Task: estimate the RPBE result for A15 ReMo₃.
Answer: density of states within about 0.4 eV of the Fermi level 0.831 states/eV per atom

Task: estimate the GGA-PBE result for P substituting for Ge (site 1 of 2) in Si3CGe2 [P3m1] (1 in 8).
Answer: density of states within about 0.4 eV of the Fermi level 0.142 states/eV per atom

Task: estimate the GGA-PBEsol result for NbTaAl6 [Cmmm].
Answer: density of states within about 0.4 eV of the Fermi level 0.179 states/eV per atom

Q: What does GGA-PBEsol give for a neutral Co vacancy in fluorite-type CoSi2 [Fm-3m] (24-atom cell)?
A: The density of states within about 0.4 eV of the Fermi level is 0.355 states/eV per atom.

Task: estimate the GGA-PBEsol result for TiNbCN [I-4m2].
Answer: density of states within about 0.4 eV of the Fermi level 0.345 states/eV per atom

Task: estimate the GGA-PBE result for V_Ge⁰ in WGeSi [No. 107] (27-atom host supercell).
Answer: density of states within about 0.4 eV of the Fermi level 0.348 states/eV per atom

Q: What does GGA-PBE give for Al₂PtRh [No. 123] ((001) biaxial strain, ε∥ = -2.25%)?
A: The density of states within about 0.4 eV of the Fermi level is 0.491 states/eV per atom.

Q: What does DFT-LDA give for Zr₄CN₃ [No. 123] ((001) biaxial strain, ε∥ = +2.4%)?
A: The density of states within about 0.4 eV of the Fermi level is 0.314 states/eV per atom.